Task: estimate the r²SCAN+U result for monoclinic Sc11VW12O48 in P2/m, No. 10.
Answer: volume per atom 11.6 Å3/atom